Calculated properties

Within r2SCAN+rVV10, As2 Cd3 Mg1 Se4 Y2 (Pm) is found to have a volume per atom of 27.1 Å^3/atom.
Ag16 At1 In16 P1 S15 Se15 (P1) was studied in HSEsol, where its volume per atom equals 25.7 Å^3/atom.